Simulation summary

Compound & Symmetry & System & Functional & Remark & Result \\
\hline
TiCu$_2$Ge & P4/mmm, tetragonal & neutral interstitial B (B$_\text{i}$), 32-atom cell & HISS & - & density of states N(E) averaged over approximately E$_F$ ± 0.4 eV 0.305 states/eV per atom \\
VSiSb & P4/nmm, tetragonal & - & LDA & - & density of states N(E) averaged over approximately E$_F$ ± 0.2 eV 0.263 states/eV per atom \\
Nb$_3$W$_4$Mo & P4mm, tetragonal & - & r2SCAN+D3(BJ)-ATM+SOC & - & density of states N(E) averaged over approximately E$_F$ ± 0.2 eV 0.531 states/eV per atom \\
RbLiZnO$_2$ & I$\bar{4}$m2, tetragonal & Li-site Cd (CdLi), 1 in 5 & r2SCAN+rVV10 & doubtful: it includes the strain energy of another functional's geometry & ΔE$_{sub}$ 4.52 eV \\
MgHgS2 & I-42d & neutral S interstitial, 40-atom cell, from the pure elements & PET-OMat-S (machine-learned potential) & - & ΔE$_f$ 1.17 eV \\
alpha-ferrous sulfate & - & neutral O vacancy (VO) (2-fold site), 36-atom cell, from the pure elements & PBEsol & doubtful: the cell isn't fully relaxed & ΔE$_f$ 2.49 eV \\
HfIr$_2$In & I4/mmm, tetragonal & neutral In-on-Hf antisite (InHf), 32-atom cell, from the pure elements & r2SCAN & - & ΔE$_f$ 2.46 eV \\
Ti$_4$FeRu$_3$Al$_8$ & P$\bar{4}$3m, cubic & - & r2SCAN & doubtful & m$_e$* 0.50 m_0 \\
Ge4Si3 & I-4m2 & neutral H interstitial, 28-atom cell & HSE06 & - & theoretical largest E$_g$ near the Fermi energy 0.473 eV; theoretical HOMO-LUMO energy gap ΔE$_{HL}$ 0.000 eV \\
zinc-blende FeN & F-43m & - & HSE03 & - & density of states N(E) averaged over approximately E$_F$ ± 0.4 eV 0.338 states/eV per atom \\
Zr$_2$Ti$_2$VN$_5$ & I4mm, tetragonal & (110) surface plane, 6.5 Å film & HSE06 & doubtful: it includes the strain energy of another functional's geometry & E$_{surf}$ 1.22 J/m² \\
LiNbO2 & P63/mmc & - & r2SCANh & - & theoretical largest E$_g$ near the Fermi energy 2.477 eV; theoretical HOMO-LUMO energy gap ΔE$_{HL}$ 2.408 eV \\